According to mBJ, ZnLiSeH (R$\bar{3}$m) has a computed band gap E$_g$ of 3.72 eV. According to HSE06 hybrid DFT, Cd2HgZn2Se5 (R3m) (on the lattice of Mg2HgZn2Se5) has a computed band gap E$_g$ of 1.21 eV.